Computed values

Within r²SCAN, Ba5N2SeS (Cm) is found to have an electron band mass of 0.52 m0.